First-principles data

tetragonal Ti2AgCu (P4mm), +1.5% isotropic strain within the (001) plane by EAM (force field) (remark: doubtful: it relaxed to a cell whose proportions differ from the given one's by over 8%) -> E_strain 0.638 meV atom⁻¹, average in-plane normal stress (+ tensile, − compressive) 0.420 GPa
AuBr, sheet, +1.5% uniaxial strain in its plane, at right angles to a shortest lattice vector by PBEsol -> E_strain 0.229 meV atom⁻¹, in-plane uniaxial stress (+ tensile, − compressive) 0.124 N/m
tetragonal Cu2InGaSe4 (I-42m), under uniaxial strain of +2.25% in the [001] direction by AM05 -> E_strain 1.450 meV atom⁻¹, tension-positive uniaxial stress 0.910 GPa
hexagonal MnTe (P63/mmc), +2.4% biaxial (0001) strain at constant perpendicular cell length by PET-OMat-S (machine-learned potential) (remark: doubtful: it relaxed to a cell whose proportions differ from the given one's by over 8%) -> E_strain 9.893 meV atom⁻¹, average in-plane normal stress (+ tensile, − compressive) 2.526 GPa
WMoO6 (Amm2), +3.6% shear strain between [100] and [010] by PBE -> E_strain 3.429 meV atom⁻¹, shear stress 2.097 GPa
tetragonal AgIn2Sn2 (I4/mmm), under uniaxial strain of +2% in the [110] direction by PBEsol (remark: doubtful) -> E_strain 1.282 meV atom⁻¹
rhombohedral PbCdSeTe (R3m), under uniaxial strain of +1.5% in the [11-20] direction by LDA -> E_strain 1.135 meV atom⁻¹, tension-positive uniaxial stress 0.900 GPa
monoclinic ordered Sn0.6Si0.4 (Cm), -1% isotropic strain within the (001) plane by r2SCAN -> E_strain 2.148 meV atom⁻¹, average in-plane normal stress (+ tensile, − compressive) -1.206 GPa